[r2SCAN+rVV10] porous organosilicate glass (SiCOH) with two methyl groups to three Si (modelled as Si27C18O45H54), reaction Si-CH3 + H2 → Si-H + CH4 of one molecule with one Si-CH3 bond, at one 1.83 Å bond picked for a low product, with the attacked Si bonded to 3 O and 1 C, and the leaving C to 3 H and 1 Si at angles of 110°, 110° and 111° to the bond, at the transition state (remark: the glass is a bond-switching model; other bonds change too): net charge on the attacked Si by Bader partitioning = 3.20 e, Bader charge q(C) of the leaving atom = -0.56 e, Bader charge on the attacking H atom of the molecule = -0.52 e, net Bader charge on the transferring H = 0.12 e
[r2SCAN+rVV10] hydrogenated amorphous silicon carbonitride (SiCN:H) with 39% H (modelled as Si36N22C28H54), reaction Si-C + HBr → Si-Br + H-C of one molecule with one Si-C bond, at one 1.87 Å bond picked as typical, with the attacked Si bonded to 1 N and 3 C, and the leaving C to 2 H and 2 Si at angles of 105°, 113° and 117° to the bond, in the product (remark: the glass is a bond-switching model): net charge on the attacked Si by Bader partitioning = 2.78 e, Bader charge q(C) of the leaving atom = -0.74 e, Bader effective charge of the Br atom originating from the molecule = -0.68 e, net Bader charge on the transferring H = -0.03 e
[r2SCAN+rVV10] a-SiCN:H with 21 at.% H (modeled as Si₄₆N₃₂C₂₆H₂₈), reaction Si-N + HF → Si-F + H-N of one molecule with one Si-N bond, at one 1.73 Å bond picked as typical, with the attacked Si bonded to 2 N and 2 C, and the leaving N to 3 Si at angles of 121° and 122° to the bond, at the transition state (remark: the glass is a bond-switching model; the highest of 2 saddles; the attacked bond doesn't fully break): net charge on the attacked Si by Bader partitioning = 2.94 e, Bader charge q(N) of the leaving atom = -2.02 e, Bader effective charge of the F atom originating from the molecule = -0.84 e, net Bader charge on the transferring H = 0.46 e
[r2SCAN+rVV10] phosphosilicate glass (PSG) with P:Si = 1:8 (Si₃₂P₄O₇₄ model), reaction Si-O + HCl → Si-Cl + H-O of one molecule with one Si-O bond, at one 1.63 Å bond picked as typical, with the attacked Si bonded to 4 O, and the leaving O to 2 Si at an angle of 156° to the bond, before the molecule comes (remark: the glass is a bond-switching model): net charge on the attacked Si by Bader partitioning = 3.27 e, Bader charge q(O) of the leaving atom = -1.64 e
[r2SCAN+rVV10] hydrogenated silicon nitride glass (SiN:H, H atomic fraction 20%) represented by Si₄₄N₆₂H₂₆, reaction Si-H + HBr → Si-Br + H2 of one molecule with one Si-H bond, at one 1.48 Å bond picked for a low transition state, with the attacked Si bonded to H at 1.48, N at 1.72, N at 1.73 and N at 1.75 Å, and the leaving H to 1 Si, in the product (remark: the glass is a bond-switching model): net charge on the attacked Si by Bader partitioning = 3.00 e, Bader effective charge of the Br atom originating from the molecule = -0.70 e
[r2SCAN+rVV10] Si₂₈B₆P₄O₇₅ glass (a borophosphosilicate with Si, B and P in the atomic proportions 14:3:2), reaction Si-O + NH3 → Si-NH2 + H-O of one molecule with one Si-O bond, at one 1.65 Å bond picked for a low product, with the attacked Si bonded to 4 O, and the leaving O to 1 P and 1 Si at an angle of 137° to the bond, in the product (remark: the glass is a bond-switching model): net charge on the attacked Si by Bader partitioning = 3.24 e, Bader charge q(O) of the leaving atom = -1.47 e, Bader effective charge of the N atom originating from the molecule = -1.67 e, net Bader charge on the transferring H = 0.70 e
[r2SCAN+rVV10] amorphous SiOC (9 at.% C, no H, modeled as Si₄₂C₁₀O₆₄), reaction Si-C + H2O → Si-OH + H-C of one molecule with one Si-C bond, at one 2.05 Å bond picked for a low transition state, with the attacked Si bonded to 2 O and 2 C, and the leaving C to 4 Si at angles of 100°, 101° and 113° to the bond, before the molecule comes (remark: the glass is a bond-switching model): net charge on the attacked Si by Bader partitioning = 2.95 e, Bader charge q(C) of the leaving atom = -2.66 e
[r2SCAN+rVV10] glassy SiO₂, reaction Si-O + HCl → Si-Cl + H-O of one molecule with one Si-O bond, at one 1.62 Å bond picked as typical, with the attacked Si bonded to 4 O, and the leaving O to 2 Si at an angle of 142° to the bond, in the product (remark: a learned potential made the glass): net charge on the attacked Si by Bader partitioning = 3.17 e, Bader charge q(O) of the leaving atom = -1.48 e, Bader effective charge of the Cl atom originating from the molecule = -0.74 e, net Bader charge on the transferring H = 0.66 e
[r2SCAN+rVV10] amorphous hydrogenated silicon carbide (a-SiC:H) containing 42 at.% hydrogen (Si₄₀C₄₄H₆₀ model), reaction Si-CH3 + HCl → Si-Cl + CH4 of one molecule with one Si-CH3 bond, at one 1.88 Å bond picked for a low transition state and as typical, with the attacked Si bonded to 4 C, and the leaving C to 3 H and 1 Si at angles of 106°, 108° and 120° to the bond, before the molecule comes (remark: the glass is a bond-switching model): net charge on the attacked Si by Bader partitioning = 2.78 e, Bader charge q(C) of the leaving atom = -0.73 e
[r2SCAN+rVV10] bridged organosilica glass (SiCOH) with 25% CH₂ and 75% O bridges (simulated as Si₃₂C₁₆O₄₈H₃₂), reaction Si-C + H2O → Si-OH + H-C of one molecule with one Si-C bond, at one 1.87 Å bond picked as typical, with the attacked Si bonded to 2 O and 2 C, and the leaving C to 2 H and 2 Si at angles of 108°, 108° and 120° to the bond, before the molecule comes (remark: the glass is a bond-switching model): net charge on the attacked Si by Bader partitioning = 3.03 e, Bader charge q(C) of the leaving atom = -1.44 e
[r2SCAN+rVV10] SiO₂ (amorphous, Si:OH = 6:1, model formula Si₃₆O₇₅H₆), reaction Si-OH + NH3 → Si-NH2 + H2O of one molecule with one Si-OH bond, at one 1.61 Å bond picked as typical, with the attacked Si bonded to 4 O, and the leaving O to 1 H and 1 Si at an angle of 119° to the bond, at the transition state (remark: the glass is a bond-switching model): net charge on the attacked Si by Bader partitioning = 3.25 e, Bader charge q(O) of the leaving atom = -1.42 e, Bader effective charge of the N atom originating from the molecule = -1.54 e, net Bader charge on the transferring H = 0.68 e
[r2SCAN+rVV10] organosilicate glass (SiCOH) with CH3/Si = 1 (Si₂₂C₂₂O₃₃H₆₆ model), reaction Si-O + HF → Si-F + H-O of one molecule with one Si-O bond, at one 1.64 Å bond picked for a low transition state, with the attacked Si bonded to 2 O and 2 C, and the leaving O to 2 Si at an angle of 137° to the bond, before the molecule comes (remark: the glass is a bond-switching model): net charge on the attacked Si by Bader partitioning = 3.04 e, Bader charge q(O) of the leaving atom = -1.64 e
[r2SCAN+rVV10] silicon-rich hydrogenated amorphous silicon nitride (SiN:H) with 13% H (modelled as Si52N56H16), reaction Si-N + H2 → Si-H + H-N of one molecule with one Si-N bond, at one 1.71 Å bond picked as typical, with the attacked Si bonded to 4 N, and the leaving N to 3 Si at angles of 105° and 117° to the bond, in the product (remark: the glass is a bond-switching model; the attacked bond doesn't fully break): net charge on the attacked Si by Bader partitioning = 3.02 e, Bader charge q(N) of the leaving atom = -2.00 e, Bader charge on the attacking H atom of the molecule = -0.68 e, net Bader charge on the transferring H = 0.45 e
[r2SCAN+rVV10] fluorinated silica glass (SiOF) at 7 at.% F (simulated as Si₃₆F₈O₆₈), reaction Si-F + HBr → Si-Br + HF of one molecule with one Si-F bond, at one 1.58 Å bond picked for a low transition state, with the attacked Si bonded to 1 F and 3 O, and the leaving F to 1 Si, at the transition state (remark: the glass is a bond-switching model): net charge on the attacked Si by Bader partitioning = 3.17 e, Bader charge q(F) of the leaving atom = -0.79 e, Bader effective charge of the Br atom originating from the molecule = -0.55 e, net Bader charge on the transferring H = 0.61 e
[r2SCAN+rVV10] glassy MgSiO₃, reaction Si-O + H2O → Si-OH + H-O of one molecule with one Si-O bond, at one 1.6 Å bond picked for a low transition state, with the attacked Si bonded to 4 O, and the leaving O to 1 Si and 3 Mg at angles of 116°, 118° and 139° to the bond, before the molecule comes (remark: a learned potential made the glass): net charge on the attacked Si by Bader partitioning = 3.22 e, Bader charge q(O) of the leaving atom = -1.64 e
[r2SCAN+rVV10] hydrogenated a-Si containing 10 atomic percent hydrogen (represented by H₁₂Si₁₀₈), reaction Si-Si + H2 → Si-H + H-Si of one molecule with one Si-Si bond, at one 2.34 Å bond picked for a low transition state, with the attacked Si bonded to 4 Si, and the leaving Si to 4 Si at angles of 93°, 104° and 139° to the bond, in the product (remark: a learned potential made the glass): net charge on the attacked Si by Bader partitioning = 0.55 e, Bader charge q(Si) of the leaving atom = 0.61 e, Bader charge on the attacking H atom of the molecule = -0.65 e, net Bader charge on the transferring H = -0.64 e
[r2SCAN+rVV10] glassy Si₂N₂O, reaction Si-N + H2 → Si-H + H-N of one molecule with one Si-N bond, at one 1.88 Å bond picked for a low transition state and for a low product, with the attacked Si bonded to 4 N, and the leaving N to 3 Si at angles of 89° and 156° to the bond, at the transition state (remark: a learned potential made the glass): net charge on the attacked Si by Bader partitioning = 3.03 e, Bader charge q(N) of the leaving atom = -2.16 e, Bader charge on the attacking H atom of the molecule = -0.17 e, net Bader charge on the transferring H = 0.06 e